Calculations on Pt₂AgAuGa₄ (Pm, No. 6) (under biaxial strain of -1% in the (010) plane) with HISS+SOC yield an electronic density of states near the Fermi level (within about 0.2 eV) of 0.209 states/eV per atom.
Calculations on Au7Ag (Fm-3m) with r2SCAN+rVV10 yield an electronic density of states near the Fermi level (within about 0.2 eV) of 0.287 states/eV per atom.
Calculations on K₂NiBr₄ (I4/mmm, No. 139) with LDA yield an electronic density of states near the Fermi level (within about 0.2 eV) of 0.249 states/eV per atom, a spin polarisation near the Fermi level of 11.93 % and a largest local spin magnetic moment μ_spin of 0.297 μ_B.
Calculations on MgHf₂B₆ (P6/mmm, No. 191) with GAM yield an electronic density of states near the Fermi level (within about 0.2 eV) of 0.149 states/eV per atom.
Calculations on IrPt₄Al₅ (P4/mmm, No. 123) (keeping the IrCo₄Al₅ lattice) with HSE06 yield an electronic density of states near the Fermi level (within about 0.2 eV) of 0.214 states/eV per atom.
With LAK, we obtain for Pt (Fm3̄m, No. 225) an electronic density of states near the Fermi level (within about 0.2 eV) of 1.873 states/eV per atom and an average Fermi velocity of 3.999 10⁵ m/s.
Calculations on MnAl (Pm3̄m, No. 221) (under biaxial strain of +1.6% in the (001) plane) with LDA (VWN) yield an electronic density of states near the Fermi level (within about 0.2 eV) of 1.010 states/eV per atom, an average Fermi velocity of 2.772 10⁵ m/s, a spin polarisation near the Fermi level of -80.71 % and a largest local spin magnetic moment μ_spin of 1.781 μ_B. When unstrained MnAl (τ, P4/mmm) is measured, the ordered moment is 1.94 μB (for Mn).
Calculations on LaRuPbSi (P21/m) with LDA yield an electronic density of states near the Fermi level (within about 0.2 eV) of 0.430 states/eV per atom.
Calculations on Hf2Si (I4/mcm) (+3% uniaxial strain along [100], other dimensions held) with SCAN yield an electronic density of states near the Fermi level (within about 0.2 eV) of 0.395 states/eV per atom.
With HSE12s, we obtain for MnFe (Cmmm, No. 65) (remark: doubtful: the run may have ended in a false, metastable or unconverged electronic or spin state) an electronic density of states near the Fermi level (within about 0.2 eV) of 0.291 states/eV per atom, a spin polarisation near the Fermi level of -29.33 % and a largest local spin magnetic moment μ_spin of 3.705 μ_B.
Calculations on Pt5Pd2Zn (I4/mmm) with PBEsol yield an electronic density of states near the Fermi level (within about 0.2 eV) of 0.981 states/eV per atom.
With HSE06, we obtain for NbRu₄Al₃ (P4/mmm, No. 123) an electronic density of states near the Fermi level (within about 0.2 eV) of 0.323 states/eV per atom, a Hill shear modulus of 125.8 GPa, a VRH Young's modulus of 321.3 GPa, an elastic constant C11 of 424.7 GPa, an elastic constant C12 of 153.1 GPa and an elastic constant C13 of 142.3 GPa.
Calculations on MgPb2Sn2S5 (R3m) with PBEsol yield an electronic density of states near the Fermi level (within about 0.2 eV) of 0.025 states/eV per atom.
With HISS, we obtain for Au₈Ag (I4/mmm, No. 139) (+1% uniaxial deformation along [110], cell otherwise fixed) (remark: doubtful) an electronic density of states near the Fermi level (within about 0.2 eV) of 0.225 states/eV per atom.
Calculations on CaIrPb₂ (Cmcm, No. 63) with r2SCAN yield an electronic density of states near the Fermi level (within about 0.2 eV) of 0.483 states/eV per atom.
With r2SCAN, we obtain for B2 PdCu (Pm-3m) an electronic density of states near the Fermi level (within about 0.2 eV) of 0.850 states/eV per atom, an average Fermi velocity of 3.345 10⁵ m/s, a Hill shear modulus of 51.39 GPa, a VRH Young's modulus of 140.4 GPa, an elastic constant C11 of 199.0 GPa and an elastic constant C12 of 161.5 GPa.
With WC, we obtain for Zr₂PdNiCu₂In₂ (P4̄m2, No. 115) an electronic density of states near the Fermi level (within about 0.2 eV) of 0.429 states/eV per atom.
Calculations on Ti₂W₃Ni (C2, No. 5) (under 8 GPa) with vdW-DF3-opt1 yield an electronic density of states near the Fermi level (within about 0.2 eV) of 0.965 states/eV per atom.
Calculations on CoNi₂InSb (P3m1, No. 156) (keeping the PdNi₂InSb lattice) with r2SCAN yield an electronic density of states near the Fermi level (within about 0.2 eV) of 0.792 states/eV per atom, a Hill shear modulus of 43.60 GPa, a VRH Young's modulus of 113.9 GPa, an elastic constant C11 of 175.1 GPa, an elastic constant C12 of 103.5 GPa and an elastic constant C13 of 43.39 GPa.
Calculations on VMoP₂ (P6₃/mmc, No. 194) (keeping the MnMoP₂ lattice) with LDA yield an electronic density of states near the Fermi level (within about 0.2 eV) of 0.536 states/eV per atom.
Calculations on MgPd₃Cu₂ (P3̄m1, No. 164) (under biaxial strain of +3% in the (101̄0) plane) with AM05 (remark: doubtful: the k-mesh, or the interpolation on it, may be too coarse) yield an electronic density of states near the Fermi level (within about 0.2 eV) of 0.230 states/eV per atom.
Calculations on La₃Cu₂Zn₄ (C2/m, No. 12) (under +3.6% shear between [100] and [010]) with AM05 yield an electronic density of states near the Fermi level (within about 0.2 eV) of 0.839 states/eV per atom.
With BLYP, we obtain for AgAu₆In₂ (C2/m, No. 12) an electronic density of states near the Fermi level (within about 0.2 eV) of 0.307 states/eV per atom.
Calculations on CoNiAl₂ (I4/mmm, No. 139) with LDA yield an electronic density of states near the Fermi level (within about 0.2 eV) of 0.671 states/eV per atom.
With LDA, we obtain for VNi₃AlGa (P4mm, No. 99) an electronic density of states near the Fermi level (within about 0.2 eV) of 0.813 states/eV per atom.
Calculations on Sc2Rh4CdAl (P4/mmm) with vdW-DF3-opt1 yield an electronic density of states near the Fermi level (within about 0.2 eV) of 0.327 states/eV per atom.
With optB86b-vdW, we obtain for SrScAg2Ga2 (P-3m1) (+2.25% uniaxial strain along [0001]) an electronic density of states near the Fermi level (within about 0.2 eV) of 0.560 states/eV per atom, an energy relative to the unstrained structure of 2.497 meV atom⁻¹ and a σ (uniaxial, tension positive) of 1.794 GPa.
Calculations on LuCoIr₄ (Cmmm, No. 65) (under 10 GPa) with SCAN yield an electronic density of states near the Fermi level (within about 0.2 eV) of 1.190 states/eV per atom.
Calculations on SiTe (Imma, No. 74) (keeping the SiSe lattice) with rev-vdW-DF2 yield an electronic density of states near the Fermi level (within about 0.2 eV) of 0.266 states/eV per atom and an average Fermi velocity of 4.528 10⁵ m/s.
With MN15-L, we obtain for L12 Fe3Ga (Pm-3m) (-1.5% uniaxial strain along [111]) an electronic density of states near the Fermi level (within about 0.2 eV) of 0.585 states/eV per atom, an average Fermi velocity of 3.630 10⁵ m/s, a spin polarisation near the Fermi level of -45.88 % and a largest local spin magnetic moment μ_spin of 2.717 μ_B. In experiments on unstrained Fe3Ga (Fm-3m), the ordered moment is 1.5 μB (for Fe, 298 K, site A).
Calculations on PtPdSi₂ (P2₁/m, No. 11) (under biaxial strain of +2.4% in the (010) plane) with optB88-vdW yield an electronic density of states near the Fermi level (within about 0.2 eV) of 0.272 states/eV per atom, an energy relative to the unstrained structure of 10.12 meV atom⁻¹ and an average in-plane normal stress (+ tensile, − compressive) of 4.126 GPa.
With LDA, we obtain for half-Heusler MgCuSb an electronic density of states near the Fermi level (within about 0.2 eV) of 0.151 states/eV per atom and an average Fermi velocity of 6.752 10⁵ m/s.